| Formula | Space group | Functional | Effective mass of electrons [m_0] | expt. |
|---|---|---|---|---|
| BCsO3Pb | P2_13 | r²SCAN | 1.35 | - |
| cinnabar-type HgSe | - | r2SCAN+rVV10 | 0.49 | HgSe (F-43m): electron mass = 0.03 m_e (density-of-states) |
| CsNb3O10Pb2 | Pmc2_1 | r²SCAN | 0.67 | - |
| LaO6Ra2Ta | R-3 | r²SCAN | 0.72 | - |
| tetragonal BiBrO | P4/nmm | r2SCAN+D4 | 0.37 | - |
| AsMn2SeTl | I4mm | r²SCAN | 1.71 | - |
| brannerite CdO6V2 | - | r²SCAN | 2.58 | - |
| Sb2OSeS | C2/m | r2SCAN+D4 | 0.38 | - |
| As3BiCd2Cl4 | Pm | r2SCAN+D4 | 0.16 | - |
| ZrSeS | P21/m | HSE06 with spin-orbit coupling where it matters | 0.73 | - |
| ordered Ga0.6Al0.4Sb0.2As0.8 | Cm | r2SCAN+rVV10 | 0.20 | - |
| CdCu2O2 | I4_1/amd | r²SCAN | 0.84 | - |
| KLaO6Sn2 | Pmn2_1 | r²SCAN | 0.39 | - |
| CdSb2S3I2 | C2/m | r2SCAN+D4 | 0.45 | - |
| CsSnI2Cl | Pnma | r2SCAN+rVV10 | 0.71 | - |
| anti-Ruddlesden–Popper As2Ca4O | I4/mmm | r²SCAN | 0.33 | - |